- amorphous SiO2 with 4.1 OH per nm², band of the C-C stretch of CH3 bonded to C (mixed with the C-C stretch of CH2 bonded to C and Si; one mode per cell) at the reacting site after the step O-H* + Si(nPr)Cl3 → O-Si(nPr)Cl2* + HCl, 1.5 nm² cell: DFT-PBEsol (remark: not checked against measurements; one small patch, and a learned potential made the glass; the product may have lower forms; rough, from few k-points) in-plane infrared intensity Ix + Iy per cell 8.8 km/mol
- Si(100)-(2×1), with one H on each dimer atom, band of the antisymmetric C-H stretch of CH2 bonded to C and N (3 modes per cell) at the reacting site after the step Si-H* + Hf(NEt2)4 → Si-Hf(NEt2)3* + HNEt2, 1.2 nm² cell: r²SCAN+rVV10 (remark: not checked against measurements; the product may have lower forms) IR intensity per cell with the field normal to the surface 24 km/mol